Computed values

trigonal SnTi$_4$Se$_8$ (P$\bar{3}$m1, trigonal)
functional: r²SCAN+rVV10
remark: the magnetic order is undecided
maximum atomic magnetic moment μ$_{max}$: 0.21 Bohr magnetons
μ_0M_s: 0.01 T
abs((N_↑ − N_↓)/(N_↑ + N_↓)) at E$_F$: 2 %
FM stabilisation energy against the most favourable competing order: -10 meV per magnetic atom

InGeSe3 (P-31m)
functional: HSE06
computed direct band gap: 1.71 eV
computed electronic band gap E$_g$ with SOC included: 1.21 eV

hexagonal Sn$_3$Y$_5$(10$\bar{1}$0) slab (P6$_3$/mcm, hexagonal)
functional: r2SCAN
γ$_{surf}$: 1.18 J m⁻²

HoRh2Ge2 (I4/mmm), (001) surface
functional: r2SCAN
work function Φ: 2.77 eV

orthorhombic Ti$_3$C$_2$N(010) slab (Immm, orthorhombic)
functional: the study of adsorption in HSE06 (starting from r²SCAN's structures)
OH adsorption energy (HSE06): -0.04 eV
HSE06-calculated chlorine adsorption energy ΔE_Cl: -0.70 eV
ΔE$_{ads}$(Cl) − ΔE$_{ads}$(OH) (HSE06): -0.658 eV

Cd2Al2O5 (R3m), (10-11) surface
functional: r2SCAN
γ$_{surf}$: 0.48 J m⁻²

orthorhombic SnCs$_2$Te$_4$ (Pnma, orthorhombic)
functional: HSE06
computed direct band gap: 1.24 eV
computed electronic band gap E$_g$ with SOC included: 1.11 eV

delta-Ni$_2$Si, H$_{i}$ defect
functional: r2SCAN
binding energy E$_b$ of one inserted H atom: -0.99 eV
partial atomic volume of a single added H atom: 2.4 Å^3
M$_{tot}$(host cell + one H atom) − M$_{tot}$(host cell): 0.00 Bohr magnetons

CaAl2Ge2O8 (P-3)
functional: the study of doping limits (r²SCAN, against HSE06's band edges)
n-type Fermi-level pinning position below the conduction band edge: 1.14 eV
VBM-referenced Fermi energy at the hole-doping limit: 2.08 eV

cubic Ga$_2$Ta$_3$ (P4$_1$32, cubic)
functional: r2SCAN
average volume per atom: 16.5 Å3/atom

triclinic Ca$_2$Se$_3$O$_8$ (P$\bar{1}$, triclinic)
functional: r²SCAN+rVV10
D$_{calc}$: 3.89 g/cc
energy above the convex hull of competing phases: -7 meV atom⁻¹
E$_{coh}$: 4.52 eV atom⁻¹

TbCu3Te3 (R-3)
functional: r²SCAN+rVV10
G-modulus: 13 GPa
Young's modulus: 35 GPa

orthorhombic ordered CuTe$_{0.25}$S$_{0.75}$ (Pmn2$_1$, orthorhombic)
functional: HSE06
computed bandgap energy: 0.00 eV

TlTaS3 (Pnma), neutral S vacancy
functional: r2SCAN
M$_{tot}$(with vacancy) − M$_{tot}$(pristine): 0.49 Bohr magnetons

Sm3Au3Sb4 (I-43d), (321) surface
functional: r2SCAN
remark: may be polar
γ$_{surf}$: 0.97 J m⁻²

trigonal Pb$_3$Co$_2$La$_9$ (P$\bar{3}$m1, trigonal)
functional: r2SCAN
compression modulus: 40 GPa